formula; system; theory; result
TS for the homogeneous vapor-phase exchange of ligands that converts MoO2Cl2 and GeH4 into MoH(O)2Cl and GeH3Cl; on the S = 0 spin surface; ωB97X-D3(BJ); "Mo···Cl separation in the bond undergoing cleavage 2.48 angstrom; MBO of the breaking Mo–Cl bond 0.62; Ge···H separation in the bond undergoing cleavage 1.81 angstrom; MBO of the breaking Ge–H bond 0.36; Mo-H distance (forming bond) 1.78 angstrom; Mayer bond order (MBO) of the Mo–H bond being formed 0.53"
insertion reaction MoOCl3 + SiF2 → MoO(SiClF2)Cl2 in the gas phase; -; ωB97X-D3(BJ); "distance in the product between the formerly bonded Mo and Cl atoms 3.69 angstrom; residual Mo···Cl Mayer bond order in the product after cleavage of that bond 0.05; length of the newly formed Mo–Si bond in the product 2.47 angstrom; MBO(Mo–Si) for the new bond in the product 0.97; length of the newly formed Si–Cl bond in the product 2.02 angstrom; MBO(Si–Cl) for the new bond in the product 1.22"
reaction intermediate of MoO2Cl2 + BBr3 → MoO2BrCl + BBr2Cl (ligand exchange, gas phase); singlet, with both the reactant and the product bonds; ωB97X-D3(BJ); "scissile Mo–Cl bond distance 2.58 angstrom; Mo-Cl Mayer bond order (bond broken by the reaction) 0.53; scissile B–Br bond distance 2.13 angstrom; B-Br Mayer bond order (bond broken by the reaction) 0.75; Mo-Br bond distance (bond that forms during the reaction) 2.57 angstrom; Mayer bond order of the Mo–Br bond formed in the reaction 0.69"
bimolecular gas-phase exchange Mo(CH3)Cl4 + Al(CH3)3 → Mo(CH3)2Cl3 + Al(CH3)2Cl; -; ωB97X-D3(BJ); "r(Mo–Cl) of the reacting bond in the first reactant 2.24 angstrom; Mayer bond index for the Mo-Cl bond that reacts in the first reactant 1.11; Hirshfeld charge q_Mo in reactant 1 0.66 e; reacting Al-C bond distance in reactant 2 1.96 angstrom; Mayer bond order in reactant 2 of the Al–C bond involved in the reaction 1.05; net atomic charge of Al in the second reactant from Hirshfeld analysis 0.59 e"